Simulation summary

r2SCAN ΔSCF on r2SCAN+rVV10 geometries gives an N atom (bonded to 2 C and Si, and to Hf of the surface; one of 2 alike) of intact adsorbed SiH(NMe2)3 on bare monoclinic HfO2(-111) (coverage 0.76 per nm²) (remark: not checked against measurements) a core-level N 1s binding-energy shift (relative to N bonded to 2 C and Si in gaseous SiH(NMe2)3) of 0.18 eV, an initial-state part of the N 1s shift (relative to N bonded to 2 C and Si in gaseous SiH(NMe2)3) of 1.62 eV and a final-state (screening) part of the N 1s shift (relative to N bonded to 2 C and Si in gaseous SiH(NMe2)3) of -1.44 eV. PBEsol ΔSCF on r2SCAN geometries predicts that substitutional Hf on the Si site next to a vacant N site in β-silicon nitride (charge -1, on the N site with 3 Si at 1.73 Å, atom: N with 2 Si at 1.68 to 1.69 Å and 1 Hf at 2.05 Å, 2.1 Å from the defect) (remark: such values missed their lab check) has a core-level N 1s binding-energy shift (relative to the same site in the perfect crystal) of -1.41 eV and a core-level N 1s binding-energy shift (relative to the mean over N's sites in the perfect crystal) of -1.32 eV.